Simulation summary

Task: estimate the r²SCAN result for Ti substituting for Sc at the Σ5 (210)[001] symmetric tilt grain boundary in L1_2-Al3Sc (1.12 nm² per solute atom) (remark: not checked against measurements).
Answer: segregation energy from a substitutional site in bulk Al3Sc (negative if bound) (most stable site) -0.05 eV